| compound | space group | system | theory | remark | result |
|---|---|---|---|---|---|
| gas-phase DEA reaction CoHF + e⁻ → CoF + H⁻ | - | - | PBE0-D3(BJ)//ωB97X-D3(BJ) | not checked against measurements; a ground state's spin is unsure | thermochemical threshold E_th(0 K) 2.31 eV |
| monoclinic zirconium oxide | - | N_O, minimum-energy configuration at every charge state | HSE06 | its two charges lie on unlike sites or axes; not checked against measurements | ε(+2/-1) − E_v 1.84 eV; rate of change with pressure of E_T − E_V for the (+2/-1) level -3 meV/GPa; pressure coefficient of E_C − ε(+2/-1) 0 meV/GPa |
| the gas-phase oxidative addition RhCl(PF3)2 + CH3OH → RhH(CH3O)Cl(PF3)2 | - | - | r2SCAN-D4//ωB97X-D3(BJ) | the same calculation in ωB97M-V missed its lab check on transition metals' reaction enthalpies; a species has a lower, rearranged form | 298 K reaction enthalpy -11.2 kJ/mol |
| aluminium | No. 225 | cleavage along a (111) plane doped with Cd at Al sites, cadmium sheet concentration 3.63/nm², equivalent to 1 in every 4 primitive planar cells, neutral supercell, split at an interlayer distance of 2.30 Å | PBEsol on rescaled r2SCAN geometries | not checked against measurements | change in rigid work of separation per Cd atom relative to the pure crystal -0.43 eV; σ_max of the rigid traction–separation curve (estimated at the r²SCAN peak position) 10.6 GPa; relative shift of the maximum traction from the pure-crystal value, estimated at the opening of maximum traction in r2SCAN -12.6 % |
| α-quartz silicon dioxide | No. 154 | C_O, net magnetization 1 μB (q = +1), 2 μB (q = 0), metastable geometry for q = +1 | HISS | one charge is never the lowest (negative U) | configuration coordinate displacement ΔQ for the +1/0 transition 2.10 amu^½ Å; maximum displacement of any atom between the q = +1 and q = 0 geometries 0.21 angstrom |
| ZB gallium(III) arsenide | - | As_Ga, net magnetization 0 μB (q = +2), 1 μB (q = +1) | DD-r2SCAN + one-dimensional multiphonon theory with HSE06 coupling | from an extrapolated curve; other routes probably dominate; such values missed their lab check badly, and real capture can be far faster | σ_n(T = 300 K) for direct multiphonon capture of an electron at a defect of charge +2 2.1e-23 cm² |
| HF-assisted hydrolysis of the Si–Ge bond in the SiGe cluster model Si(GeH3)(OH)2-GeH3 in aqueous solution | - | direct reaction in 1 M etchant without forming an adduct, 3 extra explicit solvent waters | ωB97M-V/C-PCM//B3LYP-D4 | this method missed its lab check; ωB97M-V's barriers for Ge and SiGe are far above those from measured etch rates | ΔG‡(25 °C, largest rise from reactants or any earlier minimum) 90.3 kJ/mol; decadic logarithm of the Eyring–Polanyi rate per bond in s⁻¹ at 25 °C with etchant at 1 mol dm⁻³ -3.0 |
| isolated Nb⁰–Pd⁰ atom pair | - | lowest state found, E(AB) − E(A) − E(B) | scalar-relativistic LDA | not checked against measurements | V(r = 0.7 Å) 914.7 eV; V(r = 0.8 Å) 535.8 eV; V(r = 0.9 Å) 314.5 eV; V(r = 1 Å) 188.1 eV; V(r = 1.1 Å) 114.1 eV; V(r = 1.2 Å) 69.16 eV |
| HfO2:Ca (Pca2₁, 3.12% cation-site substitution, 1.56% of O sites vacant for charge balance) | - | (001) film with ε_xx = ε_yy = +1% in the film plane, one Hf31CaO63 SQS supercell, all polar units switched together via the tetragonal phase | r2SCAN+rVV10 | the tetragonal structure is no minimum here, so the path may pass by others | mean anion–cation relative displacement 0.520 angstrom; effective charge per anion over the polarization reversal path -1.91 e |
| am-In2O3 | - | O atom (bonded to 3 In; 2.69 Å from the defect) at interstitial H (charge -1; as H on metal; nearest metals In at 1.9 Å, In at 1.9 Å, In at 2.7 Å, In at 2.7 Å and In at 3.4 Å) | LAK on r2SCAN geometries | such values missed their lab check; a learned potential made the glass; usually not the lowest form at this charge; includes a lasting rearrangement of the glass | oxygen-17 quadrupolar coupling C_Q 4.76 MHz |
| a shorted capacitor of tetragonal (P4mm) PbTiO3 (001) between TiN(001) electrodes | - | 16 cation planes thick, ending in TiO2 below and PbO above, rock-salt TiN strained to fit the film, abrupt single-domain model, polarized away from the top interface, planes counted from the interface that the polarization points away from | r2SCAN+rVV10 | not checked against measurements; the electrode is strained by up to 8.1% | N(E_F) in cation plane 13 0.0063 per eV per cation; N(E_F) in cation plane 14 0.62 per eV per cation; N(E_F) in cation plane 15 0.0048 per eV per cation; N(E_F) in cation plane 16 0.084 per eV per cation |
| the gas-phase dissociative ionization e⁻ + Rh(PF3)4 → Rh(PF3)3⁺ + PF3 + 2 e⁻ | - | - | B2GP-PLYP-D3(BJ)//ωB97X-D3(BJ) | not checked against measurements | thermochemical threshold E_th(0 K) 8.90 eV |
| gas-phase reaction In(Me-amd)3 + H2O → In(OH)(Me-amd)2 + HMe-amd | - | Me-amd: N,N'-dimethylacetamidinato | r2SCAN-D4//PBE0-D3(BJ) | not checked against measurements | ΔH_298K for the reaction 34.9 kJ/mol |
| 4H-carborundum | - | P_Si-O_i complex, 4H polytype, charge 0, spin 1/2, on the hexagonal site of Si, about Cs symmetry, nucleus: P with 1 O at 1.59 Å and 3 C at 1.81 to 1.83 Å, part of the defect and with the most spin | HSE06 | this charge is never the stable one; the isotropic part lacks core polarization | eigenvalue of A(³¹P) closest to zero 380 MHz; ³¹P principal hyperfine coupling constant (intermediate in magnitude) 383 MHz; ³¹P A-tensor principal component of greatest magnitude 654 MHz |
| single N adatom on the Mo(110) surface | - | - | transition-state theory on PBEsol with r2SCAN+rVV10's prefactor | the same calculation in r2SCAN+rVV10 missed its lab check on barriers | site-to-site jump frequency per path along the easiest direction at 25 °C 0.23 s⁻¹; site-to-site jump frequency per path along the easiest direction at 100 °C 120 s⁻¹; site-to-site jump frequency per path along the easiest direction at 250 °C 140000 s⁻¹; site-to-site jump frequency per path along the easiest direction at 400 °C 7.1e+06 s⁻¹ |
| gas-phase reaction Y(OAc)3 → Y(OAc)2 + OAc | - | - | a collision-limit estimate on ωB97M(2)//PBE0-D3(BJ) | not checked against measurements; the functionals disagree widely | upper-bound log10 k(p→∞) at 200 °C, with k in s⁻¹ -46.4; upper-bound log10 k(p→∞) at 300 °C, with k in s⁻¹ -34.8; upper-bound log10 k(p→∞) at 400 °C, with k in s⁻¹ -26.7 |